First-principles data

According to LDA+U, the (010) surface plane of monoclinic ZnCsAs (C2/m, monoclinic) (8.3 Å slab) has an electron affinity of 1.9 eV.
According to r2SCAN+D3(BJ)-ATM, the (11-20) surface of BaZn2Sb2 (P-3m1) (9.1 Å film) has an electron affinity of 2.7 eV.
At the r2SCAN+rVV10 level, the (11-20) surface plane of trigonal FeRbO6I (P312, trigonal) (7.5 Å slab) shows an electron affinity of 6.1 eV.
According to DFT-PBEsol, the (001) surface plane of tetragonal strontium selenate (SrSeO4) (I41/a, tetragonal) (6.1 Å slab) has an electron affinity of 3.4 eV.
According to TASK, the (11-20) surface plane of trigonal Mg2SrH6 (P-31m, trigonal) (10.2 Å slab) (remark: doubtful: the cells may differ in a second way, such as a distortion that only some of them made, so their differences needn't come from the stated change) has an electron affinity of 0.9 eV.
According to DFT-PBEsol, the (101) surface plane of tetragonal TlNaO2 (I41/amd, tetragonal) (4.3 Å slab) has an electron affinity of 3.3 eV.
According to DFT-HSE06, the (100) surface plane of orthorhombic perovskite yttrium indium oxide (5.8 Å slab) has an electron affinity of 3.2 eV.
According to DFT (LDA), the (10-10) surface plane of rhombohedral silver aluminum selenide (AgAlSe2) (R-3m, rhombohedral) (6.4 Å slab) has an electron affinity of 4.8 eV.
According to HSE06+D3(BJ), a 2D sheet of rhombohedral SnTiZrS6 (R3, rhombohedral) (1 layer thick) has an electron affinity of 5.8 eV.
At the DFT-PBEsol level, the (11-20) surface plane of rhombohedral RhKSe2 (R3m, rhombohedral) (5.7 Å slab) shows an electron affinity of 3.4 eV.
At the DFT-HSE06 level, the (010) surface plane of monoclinic strontium peroxide (SrO2) (C2/c, monoclinic) (3.8 Å slab) shows an electron affinity of 1.5 eV.
At the DFT-r2SCAN level, the (010) surface plane of orthorhombic Ag2BaTe2 (Pnma, orthorhombic) (6.9 Å slab) shows an electron affinity of 3.0 eV.
According to HISS, the (11-20) surface of RbGaPH (P3m1) (3.9 Å film) has an electron affinity of 1.1 eV.
According to DFT-HSE06, the (100) surface plane of orthorhombic Si3C2Ge (Pmn21, orthorhombic) (7.8 Å slab) (remark: doubtful: this k-mesh is coarse for a metal) has an electron affinity of 4.6 eV.
According to HSE06+D3(BJ), a 2D sheet of rhombohedral ScSiSe3 (R-3, rhombohedral) (4-layer) has an electron affinity of 4.6 eV.
According to HSE03, the (001) surface plane of tetragonal Cr2TeO6 (P42/mnm, tetragonal) (9.1 Å slab) has an electron affinity of 5.4 eV.